Calculated properties

Q: What does harmonic transition-state theory on rev-vdW-DF2 give for the reaction CHCCHCHCC* → CCHCHCC* + CH* on Ru(10-11) (remark: this method missed its lab check on barriers)?
A: The log10 of the forward rate constant in s⁻¹ (200 °C) is 3.7, the log10 of the forward rate constant in s⁻¹ (300 °C) is 5.5, the log10 of the forward rate constant in s⁻¹ (400 °C) is 6.8 and the log10 of the backward rate constant in s⁻¹ (300 °C, per site at unit coverages) is 0.0.